DFT results

RbSeO2F (Pnma) | the Bethe-Salpeter equation for an X-ray absorption spectrum (on r2SCAN's bands) | BSE-calculated cross-section σ at the first peak of the fluorine K-edge NEXAFS spectrum 1.81 Mb
BaCa2(AsO4)2 (R-3m) | HSE (remark: without LO-TO splitting) | highest phonon wavenumber at q = 0 (without LO–TO splitting) 863 cm-1
MnP-type RhGe | anisotropic Eliashberg theory in r2SCAN | r2SCAN superconducting critical temperature from the anisotropic Eliashberg equations 2.6 K [experiment: superconducting temperature = 0.96 K (B31 (MnP type))]
Au6Li5Ge (Immm) | r²SCAN | enthalpy of formation -0.45 eV per atom
AlZr2N MAX phase | r²SCAN | crystal density 5.66 g/cm^3 | energy relative to competing phases 55 meV atom⁻¹ | DOS(E_F) 0.37 per eV per atom
kesterite SnMgCu2Se4 | r²SCAN | enthalpy of formation -0.61 eV per atom
WMn3O6 (R-3) | r2SCAN+U, with HSE06's ε∞ | maximum phonon frequency ω_max at Γ (with NAC) 806 cm-1 | static birefringence 1.35
NbFeGe (Ima2), no spin | r²SCAN | crystal density 8.75 g/cm^3 | crystal binding energy relative to isolated atoms 5.16 eV per atom | DOS(E_F) 0.694 per eV per atom